{"formula": "NaCa₂Cl₅", "sg": "Cmcm", "xc": "r²SCAN+rVV10", "conduction-band effective mass along a [m0]": 0.46, "electron effective mass along [010] [m0]": 0.48, "electron effective mass along c [m0]": 0.52}
{"formula": "Ti7Co6", "sg": "R-3m", "xc": "r2SCAN meta-GGA", "mean atomic volume [A^3/atom]": 13.2}
{"formula": "CsAuGa₂", "sg": "Cmcm", "xc": "r2SCAN meta-GGA", "V_zz(Cs) [×10²¹ V/m²]": -12.5, "asymmetry parameter of the electric field gradient at Cs": 0.41, "magnitude of the Cs quadrupole coupling constant [MHz]": 1.04, "highest ν_NQR(Cs) [MHz]": 0.219, "V_zz(Ga) [×10²¹ V/m²]": 8.23, "asymmetry parameter of the electric field gradient at Ga": 0.21}
{"formula": "YPt₅Ge₂", "sg": "Immm", "xc": "r2SCAN meta-GGA", "nearest-neighbour Pt–Ge distance [angstrom]": 2.39, "nearest-neighbour Y–Ge distance [angstrom]": 3.14}
{"formula": "La2PdCuGe4", "sg": "Amm2", "xc": "r2SCAN meta-GGA", "K_0 [GPa]": 92}
{"formula": "AgCuIn₂Se₄", "sg": "I-4", "xc": "r²SCAN+rVV10", "G [GPa]": 17.1, "E [GPa]": 46.7, "Poisson ratio": 0.37, "mass density [g cm⁻³]": 5.76, "B [GPa]": 59.4, "universal anisotropic index": 0.99}
{"formula": "Y₄Ni₃MnO₁₂", "sg": "P-1", "xc": "r²SCAN+U", "effective mass of holes at 18° to the ab-plane normal [m0]": 0.64, "hole effective mass at 20° from [110] [m0]": 1.3, "hole effective mass at 11° from [1−10] [m0]": 3.6}
{"formula": "Ra₂CdReO₆", "sg": "Fm-3m", "xc": "HSE06 hybrid DFT", "theoretical direct band gap [eV]": 1.37}